Q: What does r2SCAN meta-GGA give for P on Si's site with added H near the interface of nitrided SiO2 on the polar faces of 4H-SiC (interface 1, nitrided SiO₂ against the Si face ((0001)) of 4H-SiC, 0.7 Å into the 4H-SiC) (remark: one site in one model; the same calculation in HSE06 missed its lab check)?
A: The transition level above valence band of 4H-SiC (+2/0) is 0.55 eV.